Calculated properties

Cs5TcO4F2 (space group Amm2) | r2SCAN+rVV10 | F 2p electron count per atom (filled states): 5.8 | centre of gravity of the occupied F 2p states with respect to the top of the valence band: -4.75 eV
Ag6GaAl (space group R-3, no. 148) | r²SCAN | Ag 4d electron count per atom (filled states): 9.8 | DOS-weighted average of E − EF over occupied Ag 4d states: -5.02 eV | Ga 4s electron count per atom (filled states): 1.5 | DOS-weighted average of E − EF over occupied Ga 4s states: -6.17 eV | Ga 4p electron count per atom (filled states): 2.5 | DOS-weighted average of E − EF over occupied Ga 4p states: -3.10 eV
Pt2CuAu8 (space group C2/m, no. 12) | r²SCAN | Pt 5d electron count per atom (filled states): 9.2 | DOS-weighted average of E − EF over occupied Pt 5d states: -2.57 eV | Cu 3d electron count per atom (filled states): 9.8 | DOS-weighted average of E − EF over occupied Cu 3d states: -2.27 eV | Au 5d electron count per atom (filled states): 9.7 | DOS-weighted average of E − EF over occupied Au 5d states: -4.40 eV
Cs2S3 (space group Cmc21, no. 36) | r2SCAN+rVV10 | Cs 5p electron count per atom (filled states): 6.0 | centre of gravity of the occupied Cs 5p states with respect to the top of the valence band: -8.45 eV | S 3p electron count per atom (filled states): 4.6 | centre of gravity of the occupied S 3p states with respect to the top of the valence band: -2.74 eV
MgCoIr (space group Imma, no. 74) | r²SCAN | Co 3d electron count per atom (filled states): 7.7 | DOS-weighted average of E − EF over occupied Co 3d states: -2.57 eV | Ir 5d electron count per atom (filled states): 8.3 | DOS-weighted average of E − EF over occupied Ir 5d states: -3.12 eV
Cu14GaSi (space group Amm2) | r²SCAN | Cu 3d electron count per atom (filled states): 9.8 | DOS-weighted average of E − EF over occupied Cu 3d states: -3.18 eV | Ga 4s electron count per atom (filled states): 1.3 | DOS-weighted average of E − EF over occupied Ga 4s states: -7.54 eV | Ga 4p electron count per atom (filled states): 2.8 | DOS-weighted average of E − EF over occupied Ga 4p states: -4.71 eV
Sr2Pd4GeAs3 (space group P-4m2, no. 115) | r²SCAN | As 4s electron count per atom (filled states): 1.7 | DOS-weighted average of E − EF over occupied As 4s states: -11.37 eV | As 4p electron count per atom (filled states): 3.9 | DOS-weighted average of E − EF over occupied As 4p states: -3.52 eV
ScZr12Al3 (space group P4/mmm) | r²SCAN | Sc 3d electron count per atom (filled states): 1.7 | DOS-weighted average of E − EF over occupied Sc 3d states: -1.21 eV | Zr 4d electron count per atom (filled states): 3.1 | DOS-weighted average of E − EF over occupied Zr 4d states: -1.46 eV | Al 3p electron count per atom (filled states): 2.4 | DOS-weighted average of E − EF over occupied Al 3p states: -2.26 eV